DFT results

At the r2SCAN+rVV10 level, a free-standing (110) film of 4 cation layers cut from rutile (P42/mnm) GeO2 (2×1 cell, with 5 H2O taken up on each face per 36 Å² cell) (remark: not checked against measurements) shows a mean d(M–OH) for surface OH bonded to 2 cations of 1.93 Å, a mean net Bader charge of OH bridging 2 cations at the surface of -0.64 e, an average Bader charge of surface H2O not bonded to any cation of 0.00 e, a ⟨dM–H2O⟩ for 1-coordinate surface H2O of 1.96 Å and an average q_Bader of surface H2O bound to 1 cation of 0.04 e. At the r2SCAN+rVV10 level, a freestanding (010)-oriented monoclinic HfO2 (P21/c) thin film with a thickness of 6 cation layers (HCl coverage of 2 per 26 Å² on each side) (remark: not checked against measurements) shows a mean d(M–OH) for surface OH bonded to 2 cations of 2.08 Å and a mean net Bader charge of OH bridging 2 cations at the surface of -0.65 e. At the r2SCAN+rVV10 level, a freestanding (-111)-oriented monoclinic ZrO2 (P21/c) thin film with a thickness of 3 cation layers (H2O coverage of 4 per 44 Å² on each side) (remark: not checked against measurements; some molecules are loosely bound and turn easily; sensitive to the arrangement of H) shows a mean length of the bonds from μ_2-OH to cations on the lower-vacuum-level face of 2.19 Å, an atoms-in-molecules (AIM) charge averaged over OH species bonded to 2 cations on the face with the lower-lying vacuum level of -0.70 e, a mean Bader charge of H2O bound to no cations (at the face with the lower vacuum level) of -0.01 e, an average cation–H2O bond length for H2O coordinated to 1 cation on the lower-vacuum-level face of 2.35 Å and a mean q_Bader of H2O bound to 1 cation (face with lower E_vac) of 0.00 e. According to r2SCAN+rVV10, an antipolar Pbca Hf0.5Zr0.5O2 (211) slab in vacuum (5 cation layers) (indexed with a = 10.0 Å, b = 5.2 Å, c = 5.1 Å, alternating Hf/Zr layers, coverage of 8 H2O per 90 Å² surface cell on each side) (remark: not checked against measurements; some molecules are loosely bound and turn easily; sensitive to the arrangement of H) has a mean length of the bonds from μ_2-OH to cations on the lower-vacuum-level face of 2.16 Å, an atoms-in-molecules (AIM) charge averaged over OH species bonded to 2 cations on the face with the lower-lying vacuum level of -0.70 e, a mean Bader charge of H2O bound to no cations (at the face with the lower vacuum level) of 0.00 e, an average cation–H2O bond length for H2O coordinated to 1 cation on the lower-vacuum-level face of 2.33 Å and a mean q_Bader of H2O bound to 1 cation (face with lower E_vac) of 0.01 e.